## ThHfFe$_2$H$_6$ [R$\bar{3}$m, rhombohedral]
r²SCAN results
heat of formation: -0.38 eV per atom

## Cu3CrTe3S [R3m]
r²SCAN results
ρ × λ (worst axis): 57.3 ×10⁻¹⁶ Ω m²

## Cs3KCu2Cl6 [P-3m1]
r²SCAN+rVV10 results
VB1–VB2 splitting: 0.00 eV

## NiRuP [F-43m]
r²SCAN results
C$_{11}$: 444 GPa
C$_{12}$: 138 GPa
C$_{44}$: 76.0 GPa

## La$_5$Sn$_3$P [P6$_3$/mcm, hexagonal]
r²SCAN results
average QTAIM atomic volume of La: 25.7 Å³
average QTAIM atomic volume of Sn: 44.9 Å³
average QTAIM atomic volume of P: 28.1 Å³

## Y$_2$NiRh [P2$_1$/m, monoclinic]
r²SCAN results
volume per atom: 20.7 Å³ per atom

## Hf2AlBi3 [P-4m2]
r²SCAN results
avg. Bader charge (Hf): 1.32 e
avg. Bader charge (Al): 0.31 e
avg. Bader charge (Bi): -0.98 e

## Na$_2$Mn$_2$Br$_7$ [C2/m, monoclinic]
HSE results
theoretical E$_g$: 0.76 eV

## MgNiIn$_4$ [I4/mcm, tetragonal]
r²SCAN results
bulk modulus K: 63 GPa

## MgIn$_{15}$Bi$_4$ [P4/mmm, tetragonal]
r²SCAN+rVV10 results
heat of formation: 0.01 eV per atom

## C15 NpFe2 [Fd-3m]
r²SCAN results
unscreened Drude plasma energy: 2.96 eV
energy of the lowest-lying plasmon: 10.29 eV
solar absorptance of an opaque sample: 38 %
visible transmittance T$_{vis}$ at a film thickness of 10 nm: 15 %
avg. Im ε$_{inter}$ for λ from 800 to 2500 nm: 48

## La$_2$Co [C2/m, monoclinic]
r²SCAN+rVV10 results
remark: elastically unstable
C$_{46}$: -4.9 GPa

## LiSrP3O9 [P-1]
r²SCAN results
electron effective mass in a direction tilted 6 degrees from the a axis: 0.50 mₑ
electron effective mass at 26° from [1$\bar{1}$$\bar{1}$]: 0.52 mₑ
electron effective mass at 21° from [01$\bar{1}$]: 0.61 mₑ

## BaSr$_5$Zn$_6$ [Cmmm, orthorhombic]
r²SCAN results
absorption cross section per particle volume (C$_{abs}$/V) for a small sphere immersed in water, 400 to 700 nm: 38 μm²/μm³
absorption cross section per particle volume (C$_{abs}$/V) for a small sphere immersed in water, 700 to 1350 nm: 7.2 μm²/μm³

## Cs$_4$Ga$_2$Se$_5$ [P$\bar{1}$, triclinic]
r²SCAN+rVV10 results
C$_{45}$: 0.9 GPa
C$_{46}$: -4.1 GPa
C$_{56}$: -0.1 GPa

## MgMn$_2$Ni$_9$ [P4/mmm, tetragonal]
r²SCAN results
CIE 1976 lightness: 83
CIE 1976 a* coordinate: -1
yellowness (b*): 3
CIELAB chroma C*: 3